DFT results

Formula & Symmetry & Case & Method & Remark & E_ads per Cl atom (vs. ½ Cl₂, negative = exothermic, ZPE excluded) [eV] \\
\hline
Rh & Fm-3m & free-standing 1.21 nm thick (110) film, 9 atomic layers, with 9.8 Cl atoms/nm² adsorbed in an ordered layer on the top face & PBEsol on rescaled r2SCAN geometries & not checked against measurements; the adsorbed atoms are so close that they probably repel and overlap & -1.65 \\